We ran DFT-PBE on B1 lanthanum monotelluride (under biaxial strain of -3% in the (111) plane) and found that its electronic density of states near the Fermi level (within about 0.2 eV) is 0.555 states/eV per atom, its Fermi-surface average of vF is 7.849 10⁵ m/s and its average in-plane stress (σxx + σyy)/2 (tensile > 0) is -1.081 GPa.
When L12 scandium trialuminide (P = 10 GPa) is calculated with DFT-PBE, the electronic density of states near the Fermi level (within about 0.2 eV) is 0.284 states/eV per atom and the Fermi-surface average of vF is 8.190 10⁵ m/s.